Simulation summary

At the DFT (r2SCAN) level, Ba3Ga2Sn4 [C2/m, #12] shows a ⟨ε2^inter⟩ (800–2500 nm) of 10.
According to DFT (r2SCAN), IrPd4Zn5 [P4/mmm, #123] has a ⟨ε2^inter⟩ (800–2500 nm) of 26.
According to DFT (r2SCAN), Ni3Si5Tm2 [Ibam, #72] has a ⟨ε2^inter⟩ (800–2500 nm) of 36.
According to DFT (r2SCAN), As3CuLa2Pt4 [P-4m2, #115] has a ⟨ε2^inter⟩ (800–2500 nm) of 25.